We ran r2SCAN+rVV10 on the reaction LaCl3(CO)* + 3 H* (on O) → La vacancy holding 3 H + LaCl3(CO)(g) at a top La atom (originally bonded to 6 O) on bare h-La2O3(0001) slab (1.20 nm² surface cell) (remark: not checked against measurements; a state may be metastable) and found that its etch product desorption energy is 5.03 eV.